amorphous Hf0.9P0.1O2.05/1L MoS2 by r2SCAN meta-GGA (remark: a learned potential made the glass; this method failed its lab check) → dielectric layer mass density 7.890 g/cm³, optical dielectric constant of the insulator 3.759
amorphous Si0.8Zr0.2O2 on 4H-SiC by r2SCAN meta-GGA (remark: a learned potential made the glass) → dielectric layer mass density 2.627 g/cm³, optical dielectric constant of the insulator 2.398
amorphous La0.6Ga0.4O1.5/4H-SiC by r2SCAN meta-GGA (remark: a learned potential made the glass) → dielectric layer mass density 5.566 g/cm³, optical dielectric constant of the insulator 3.756
amorphous Zr0.6Be0.4O1.6/4H-SiC by r2SCAN meta-GGA (remark: a learned potential made the glass) → dielectric layer mass density 4.483 g/cm³, optical dielectric constant of the insulator 3.962
amorphous Al0.6Mg0.4O1.3/4H-SiC by r2SCAN meta-GGA (remark: a learned potential made the glass) → dielectric layer mass density 2.862 g/cm³, optical dielectric constant of the insulator 2.675
amorphous LaO1.29N0.14/InP by r2SCAN meta-GGA (remark: a learned potential made the glass; this method failed its lab check) → dielectric layer mass density 6.147 g/cm³, optical dielectric constant of the insulator 4.568
amorphous Be2P2O7/4H-SiC by r2SCAN meta-GGA (remark: a learned potential made the glass) → dielectric layer mass density 2.151 g/cm³, optical dielectric constant of the insulator 2.143
amorphous Al0.6Y0.4O1.5/GaAs by r2SCAN meta-GGA (remark: a learned potential made the glass; this method failed its lab check) → dielectric layer mass density 3.874 g/cm³, optical dielectric constant of the insulator 3.138